Computed values

At the DFT-r2SCAN level, Sc2ZrTiCo4 (space group P4/mmm) (+2.4% biaxial strain in the (100) plane) (remark: doubtful) shows a total magnetic moment per atom of 0.28 μB/atom.

According to DFT-PBEsol, Hf4MnCu (space group No. 123) (+1% uniaxial strain along [100], other dimensions held) (remark: doubtful) has a total magnetic moment per atom of 0.08 μB/atom.

According to SOGGA, V2Co4PtGeSi4 (space group No. 107) has a total magnetic moment per atom of 0.19 μB/atom.

At the DFT (LDA) level, VMn2GaO6 (space group R3) shows a total magnetic moment per atom of 1.00 μB/atom.

According to r²SCAN+SOC, Pb2FeTaO6 (lead ferrotantalate) (space group No. 123) (-3.6% biaxial strain in the (110) plane, other dimensions held) (remark: not the ground state) has a total magnetic moment per atom of 0.47 μB/atom.

At the DFT-PBEsol level, Mn3Ge (space group No. 194) shows a total magnetic moment per atom of 1.11 μB/atom. Measurements on Mn3Ge (D0_22, I4/mmm) find a saturation moment per atom of 0.23 μB (298 K, composition Mn3.4Ge).

At the DFT-r2SCAN level, TaV2MoO6 (space group No. 146) (+1.6% biaxial strain in the (0001) plane, other dimensions held) (remark: doubtful: the cells may differ in a second way, such as a distortion that only some of them made, so their differences needn't come from the stated change) shows a total magnetic moment per atom of 0.50 μB/atom.

According to DFT (LDA), Sc2Ni3MnGe4 (space group No. 115) (on the lattice of Y2Ni3MnGe4) (remark: doubtful) has a total magnetic moment per atom of 0.20 μB/atom.